Compound	Case	Functional	Remark	Result
cleavage of the Si–O bond in the Sn silicate model cluster Si(OH)3-OSn(OH)3 by aqueous H3PO4	3 further explicit waters, etchant at 1 mol/L, associative path	PBE0-D3(BJ)/SMD//B3LYP-D4	this method missed its lab check; includes the metal's uptake of water; the metal may hold too few waters; forms with a further bridge, which can be much lower, were left out	ΔG(INT4) vs. separated reactants (adduct, 25 °C) 9.2 kJ mol⁻¹
Ge(OH)3-GeH3/H2O etch reaction (germanium cluster model, Ge-Ge bond breaking, H3PO4-assisted, aqueous)	3 further explicit waters, etchant at 1 mol/L, associative path	r²SCAN-D4/SMD//B3LYP-D4	this method missed its lab check	Gibbs energy of the fourth intermediate relative to the separated reactants, with the bond broken and a new group on the center, 25 °C 144.2 kJ mol⁻¹; Gibbs free energy of the product complex relative to the separated reactants at 25 °C 23.6 kJ mol⁻¹
reaction in water of the H2F3⁻ anion with the silicon nitride model compound Si(NH2)2(OH)-N(SiH3)2 to break the Si–N bond	3 further explicit waters, etchant at 1 mol/L, associative path	r²SCAN-D4/SMD//B3LYP-D4	this method missed its lab check	ΔG(INT4) vs. separated reactants (adduct, 25 °C) -19.3 kJ mol⁻¹; relative Gibbs energy of intermediate 5 (adduct, 25 °C, separated reactants = 0) -26.3 kJ mol⁻¹; ΔG‡ of the Si-N bond-breaking transition state TS6 with respect to the separated reactants at 25 °C -17.0 kJ mol⁻¹; Gibbs free energy of the product complex relative to the separated reactants at 25 °C -110.4 kJ mol⁻¹
the aqueous cleavage of the Si-O bond of SiF3-OSi(OH)3 (a cluster model of SiO2) by F⁻	4 further explicit waters, etchant at 1 mol/L, associative path	r²SCAN-D4/SMD//B3LYP-D4	this method missed its lab check	ΔG(INT4) vs. separated reactants (adduct, 25 °C) -23.8 kJ mol⁻¹; G_rel of the 5th TS (Si-O bond scission, T = 25 °C, referenced to separated reactants) -17.5 kJ mol⁻¹; Gibbs free energy of the product complex relative to the separated reactants at 25 °C -43.8 kJ mol⁻¹